compound & space group & case & theory & average volume per atom [Å³ per atom] \\
\hline
Co6HfZr2Si6 & C2/m, No. 12 & +1.5% uniaxial deformation along [100] & LDA & 12.9 \\
cubic Bi2Sn2O7 & - & - & PET-OMat-S (machine-learned potential) & 14.1 \\
NiFe9 & P-6m2, No. 187 & - & EAM (force field) & 11.8 \\
ordered Ge0.7Si0.3 & R3m, No. 160 & +1.5% uniaxial deformation along [0001] & GFN1-xTB (tight binding) & 23.8 \\